Calculated properties

[r2SCAN] F₁₀KRa₄ (space group I4/m): cell volume per atom = 21.4 Å^3/atom
[r2SCAN+rVV10] La5GaTe8 (space group I-4): second-order elastic constant C11 = 97.2 GPa, second-order elastic constant C12 = 24.1 GPa, second-order elastic constant C13 = 27.4 GPa, second-order elastic constant C33 = 101 GPa, second-order elastic constant C44 = 19.9 GPa, second-order elastic constant C66 = 20.5 GPa